DFT results

Pt(111)/wz-Al0.67Sc0.33N(0001)/Pt(111) heterostructure under short-circuit conditions, 8 cation planes thick, ordered alloy with zigzag chains of the rarer cation, fcc Pt strained to fit the film, abrupt single-domain model, with 1 N removed and 1 O added for each outermost cation at its top interface, polarized toward the top interface by LDA on r2SCAN+rVV10 geometries (remark: not checked against measurements; a band edge is near the Fermi level in r2SCAN+rVV10, so carriers may spill into the film) => n-type Schottky barrier shift at the top interface with respect to the stoichiometric case -2.09 eV
orthorhombic (Pca2_1) Hf0.5Zr0.5O2(001) ferroelectric capacitor with O-terminated IrO2(100) electrodes at zero bias, 8 cation planes thick, ordered alloy, rutile IrO2 strained to fit the film, abrupt single-domain model, polarization counted from cubic fluorite, with 1/2 O removed and 1/2 F added for each outermost cation at its top interface, polarized toward the top interface by r2SCAN+rVV10 (remark: not checked against measurements; an electrode reconstructed; the film became distorted at an interface; the reference film became distorted at an interface) => n-type Schottky barrier shift at the top interface with respect to the stoichiometric case 0.12 eV
a shorted capacitor of polar (Pca21) Hf0.5Zr0.5O2 (111) between Pt(111) electrodes, 6 cation planes thick, ordered alloy, fcc Pt strained to fit the film, abrupt single-domain model, polarization counted from cubic fluorite, with 1/2 O added for each outermost cation at its top interface, polarized away from the top interface by r2SCAN+rVV10 (remark: not checked against measurements; an electrode reconstructed; an electrode reconstructed in the reference capacitor) => n-type Schottky barrier shift at the top interface with respect to the stoichiometric case 0.80 eV
Mo(110)/wz-Al0.67Sc0.33N(0001)/Mo(110) heterostructure under short-circuit conditions, 8 cation planes thick, ordered alloy with zigzag chains of the rarer cation, bcc Mo strained to fit the film, abrupt single-domain model, with 1/3 N added for each outermost cation at its top interface, polarized toward the top interface by TASK on r2SCAN+rVV10 geometries (remark: not checked against measurements) => n-type Schottky barrier shift at the top interface with respect to the stoichiometric case 0.16 eV
a shorted capacitor of polar (Pca21) Hf0.5Zr0.5O2 (111) between Ir(111) electrodes, 6 cation planes thick, ordered alloy, fcc Ir strained to fit the film, abrupt single-domain model, polarization counted from cubic fluorite, with 1/2 H added for each outermost cation at its top interface, polarized toward the top interface by TASK on r2SCAN+rVV10 geometries (remark: not checked against measurements) => n-type Schottky barrier shift at the top interface with respect to the stoichiometric case -0.27 eV
orthorhombic (Pca2_1) Hf0.5Zr0.5O2(001) ferroelectric capacitor with O-terminated RuO2(100) electrodes at zero bias, 8 cation planes thick, ordered alloy, rutile RuO2 strained to fit the film, abrupt single-domain model, polarization counted from cubic fluorite, with 1 O added for each outermost cation at its top interface, polarized away from the top interface by RPBE on r2SCAN+rVV10 geometries (remark: not checked against measurements; sensitive to spin; sensitive to spin in the reference capacitor; the reference film became distorted at an interface) => n-type Schottky barrier shift at the top interface with respect to the stoichiometric case 0.19 eV
orthorhombic (Pca2_1) ZrO2(001) ferroelectric capacitor with Ti-terminated TiN(111) electrodes at zero bias, 8 cation planes thick, rock-salt TiN strained to fit the film, abrupt single-domain model, polarization counted from cubic fluorite, with 1 O added for each outermost cation at its top interface, polarized away from the top interface by PBEsol on r2SCAN+rVV10 geometries (remark: not checked against measurements; a band edge is near the Fermi level in r2SCAN+rVV10, so carriers may spill into the film in the reference capacitor; electrons in the film probably pin an interface's barrier in the reference capacitor) => n-type Schottky barrier shift at the top interface with respect to the stoichiometric case 0.42 eV
a shorted capacitor of polar (Pca21) ZrO2 (111) between Ru(0001) electrodes, 6 cation planes thick, hcp Ru strained to fit the film, abrupt single-domain model, polarization counted from cubic fluorite, with 1/2 N added for each outermost cation at its top interface, polarized away from the top interface by r2SCAN+rVV10 (remark: not checked against measurements) => n-type Schottky barrier shift at the top interface with respect to the stoichiometric case 0.28 eV